[r2SCAN+rVV10] parallel BN bilayer along the Ab Bc → Ab Ca sliding path, anion sites in capitals, lowest plane first, at a biaxial strain of +4% (remark: not checked against measurements): shear DW energy (FK model) = 0.765 eV/nm, tensile-type domain boundary energy (Frenkel-Kontorova) = 1.145 eV/nm, tensile domain wall thickness in the FK model = 9.42 nm
[rev-vdW-DF2] antiparallel SnSe2 homobilayer switching from AbC AcB to AbC BaC stacking by interlayer sliding, anion sites in capitals, lowest plane first, at a biaxial strain of +4% (remark: not checked against measurements; sensitive to the choice of valence shells): shear DW energy (FK model) = 0.816 eV/nm, tensile-type domain boundary energy (Frenkel-Kontorova) = 1.286 eV/nm, tensile domain wall thickness in the FK model = 3.60 nm
[optB86b-vdW] parallel-aligned WS2 bilayer undergoing in-plane interlayer translation from AbA BcB to AbA CaC registry, anion sites in capitals, lowest plane first, at a biaxial strain of -4% (remark: not checked against measurements; sensitive to the choice of valence shells): shear DW energy (FK model) = 1.036 eV/nm, tensile-type domain boundary energy (Frenkel-Kontorova) = 1.638 eV/nm, tensile domain wall thickness in the FK model = 8.03 nm